We ran r2SCAN with a full core hole on an O atom (neighbours Zn at 1.96 Å (which has 4 O), In at 2.10 Å (6 O), Zn at 2.14 Å (4 O), In at 2.20 Å (5 O)) in amorphous InGaZnO4 (cooled at 3 K/ps) (defect-free, quenched sample 6, 1 eV broadening, energy scale calibrated to ZnO's measured peak) (remark: not checked against measurements; a learned potential made the glass) and found that its maximum cross-section σ<sub>max</sub> of the 1st of 3 O K-edge absorption peaks is 0.93 Mb, its O K-edge XAS peak cross-section (peak 2 of 3) is 0.98 Mb and its absolute height of the 3rd of 3 oxygen K-edge absorption peaks is 0.33 Mb.